Computed values

Task: estimate the r2SCAN+rVV10 result for BaLa5Sb6 (C2/m).
Answer: average Bader volume per Ba atom 28.0 Å3, average Bader volume per La atom 24.9 Å3 and average Bader volume per Sb atom 46.6 Å3